{"formula": "m-hafnia", "case": "pair made of La at the Hf position and Nb at the Hf position (LaHf–NbHf), charge +2, spin 1, about C1 symmetry, nucleus: O with 2 Hf at 2.04 to 2.09 Å, 1 O at 2.09 Å and 1 La at 2.35 Å, 6.05 Å from the atom with the most spin", "xc": "PBEsol on HSE06 geometries", "¹⁷O A_iso [MHz]": -18.8, "¹⁷O anisotropic hfi parameter (A∥ − a)/2 [MHz]": -32.5, "¹⁷O NQCC [MHz]": -6.06, "∫(ρ↑ − ρ↓) dV over the atom's Voronoi cell [electrons]": 0.404}
{"formula": "monoclinic ZrO2", "sg": "P21/c", "case": "Ir on Zr's site, charge 0, spin 1/2, about C1 symmetry, nucleus: O with 3 Zr at 2.08 to 2.15 Å, 2.77 Å from the atom with the most spin", "xc": "DD-PBE0 on HSE06 geometries", "¹⁷O A_iso [MHz]": -16.1, "¹⁷O anisotropic hfi parameter (A∥ − a)/2 [MHz]": -6.41, "¹⁷O NQCC [MHz]": 1.39, "∫(ρ↑ − ρ↓) dV over the atom's Voronoi cell [electrons]": 0.042}